Calculated properties

With RPA@r2SCAN, we obtain for TaNbNi in Ima2 an energy of mixing ΔE_mix (reference states: Ta2Ni and Nb2Ni, both in space group I4/mcm) of 9.042 meV/atom.